Simulation summary

r²SCAN predicts that Cd2GeO4 (C2/m) (remark: doubtful: two programs disagree under PBEsol) has a mean long-wavelength refractive index of 2.238.
GGA-PBEsol predicts that Ba4SbI4Cl (Immm) (remark: doubtful) has a mean long-wavelength refractive index of 2.205.
GGA-PBEsol predicts that SnMg2SiP4 (I-4) has a mean long-wavelength refractive index of 3.025.
GGA-PBEsol gives CuSr2O2Cl (R-3m) a mean long-wavelength refractive index of 1.933 and a birefringence Δn (ne − no) of -0.091.
GGA-PBEsol predicts that SnMg2SiN4 (I-42m) has a mean long-wavelength refractive index of 2.320.
GGA-PBEsol gives Zn3BeS4 (P3m1) a mean long-wavelength refractive index of 2.419 and a birefringence Δn (ne − no) of 0.049.
GGA-PBEsol predicts that AlGaLi2O4 (I-4) has a mean long-wavelength refractive index of 1.758 and a birefringence Δn (ne − no) of 0.033.
GGA-PBEsol predicts that KBiSTe (R3m) has a mean long-wavelength refractive index of 3.158.
GGA-PBEsol gives PbSi5C6 (P31m) a mean long-wavelength refractive index of 2.915 and a birefringence Δn (ne − no) of 0.066.
GGA-PBEsol predicts that ScRbO2 (P4/nmm) has a mean long-wavelength refractive index of 1.834 and a birefringence Δn (ne − no) of 0.049.
GGA-PBEsol predicts that Zn3CdBe4S8 (P3m1) has a mean long-wavelength refractive index of 2.405 and a birefringence Δn (ne − no) of 0.094.
GGA-PBEsol predicts that In4TlI5 (Immm) (remark: doubtful) has a mean long-wavelength refractive index of 2.910.
GGA-PBEsol gives Na2KCsTe2 (P-3m1) a mean long-wavelength refractive index of 2.109.
GGA-PBEsol predicts that Li2NaCsSe2 (P4mm) has a mean long-wavelength refractive index of 2.082.
GGA-PBEsol predicts that Ba3Hf2TiO9 (P-3m1) has a mean long-wavelength refractive index of 2.299 and a birefringence Δn (ne − no) of -0.005.
GGA-PBEsol predicts that K3CsSe2 (P-4m2) has a mean long-wavelength refractive index of 1.863.